Computed values

atomic O adsorbed on Ru(0001), with a quarter layer of O in hcp hollows (2×2) (at an adsorbate coverage of 0.99 per square nanometre) was studied in vdW-DF2 (remark: a bond of the surface opens), where its shortest bond from adsorbate O to surface Ru equals 2.02 Å.